Computed values

compound & symmetry & method & result & measured \\
\hline
Ba₂Pb & Pnma & DFT (r2SCAN) & calculated least direct gap 0.26 eV & - \\
yttrium scandate & Ibca & hybrid DFT (HSE06) & calculated least direct gap 5.64 eV & - \\
ZnBe₃Te₄ & P4̄3m & hybrid DFT (HSE06) & calculated least direct gap 2.70 eV & - \\
LiMnIrH6 & Cm & DFT (r2SCAN) & calculated least direct gap 3.17 eV & - \\
Li₂HfWO₆ & R3 & hybrid DFT (HSE06) & calculated least direct gap 4.75 eV; calculated band gap with spin-orbit coupling 4.53 eV & - \\
(ClOF₂)(AsF₆) & Pna2₁ & hybrid DFT (HSE06) & calculated least direct gap 5.83 eV & - \\
wurtzite zinc selenide & - & hybrid DFT (HSE06) & calculated least direct gap 2.46 eV & band gap 2.8 eV (wurtzite, 0 K, direct) \\
In₂SnSe & I4̄2d & hybrid DFT (HSE06) & calculated least direct gap 0.13 eV; calculated band gap with spin-orbit coupling 0.00 eV & - \\
Sr₅Bi₂Se₂S₆ & P3̄m1 & hybrid DFT (HSE06) & calculated least direct gap 1.38 eV & - \\
Ca₆N₃HBr₂ & P3̄m1 & hybrid DFT (HSE06) & calculated least direct gap 3.31 eV & - \\
SrCa₂N₂ & P3̄m1 & r2SCANh & calculated least direct gap 2.89 eV; density 3.53 g/cm³ & - \\
ZnInAlO₄ & Cmcm & hybrid DFT (HSE06) & calculated least direct gap 3.51 eV & - \\
Sb₂AsS₂ & C2/m & hybrid DFT (HSE06) & calculated least direct gap 0.84 eV; calculated band gap with spin-orbit coupling 0.59 eV & - \\
Cd₂ZnS₃ & Cmc2₁ & hybrid DFT (HSE06) & calculated least direct gap 2.50 eV & - \\
MgSi7P10 & P1 & hybrid DFT (HSE06) & calculated least direct gap 1.95 eV & - \\
BaY2Si2O7F2 & P-1 & hybrid DFT (HSE06) & calculated least direct gap 6.93 eV & - \\